Simulation summary

| formula | case | functional | remark | core-level Ta 4f7/2 binding energy (from the Fermi level, calibrated to one measured line) [eV] | core-level Ta 4f7/2 binding-energy shift (relative to the substrate's own line) [eV] |
|---|---|---|---|---|---|
| clean Ta(110) | surface Ta atom (bonded to H and 10 Ta, and to O of the adsorbate; 0.1 Å above the adsorbate-free surface's top heavy atom) beside reacted OH (split into O (on Ta) and H (on Ta)), adsorbate coverage of 0.81 per nm² | RPBE ΔSCF on r2SCAN+rVV10 geometries | other products may be lower | 22.32 | 0.76 |